Computed values

In3 S2 Sb1 Se4 [#8], +1.5% uniaxial strain along [100]; PBE+D3(BJ); conduction-band effective mass 0.13 m_0
Al2 Hf3 Pt1 Ti3 [#38]; PBEsol; lattice parameter a 3.201 Å; unit-cell parameter b 13.33 Å; unit-cell edge length c 7.681 Å; density ρ 9.407 g/cc; average nearest-neighbor distance 2.725 Å
Al1 As2 Ga2 P1 [#119], -3.6% biaxial strain in the (100) plane, other dimensions held; r2SCAN+D3(BJ); hole effective mass (harmonic mean over directions) 0.239 m_0; strain energy 39.04 meV/atom; ⟨σ∥⟩ (tension positive) -8.505 GPa
Mo2MnSi [Fm-3m]; MACE-MPA-0 (machine-learned potential) (remark: not the ground state); vL (polycrystal) 5.663 km/s; polycrystalline transverse sound velocity 2.262 km/s; Debye temperature (elastic) 321.2 K
Cd2SSe [P3m1], +2.25% biaxial strain in the (0001) plane; HSE06@PBE; calculated bandgap 1.63 eV
Mg1 O6 Sn2 Zn1 [#146], at 4 GPa; PBEsol (remark: without LO-TO splitting); highest Γ-point phonon frequency 631 cm⁻¹
ordered In2S1.5Se1.5 [#10]; r2SCAN+D3(BJ); E_f -0.73 eV/atom
Li2PdH4 [I4/mmm], -3% biaxial strain in the (001) plane; r2SCAN; strain energy 6.511 meV/atom; ⟨σ∥⟩ (tension positive) -3.224 GPa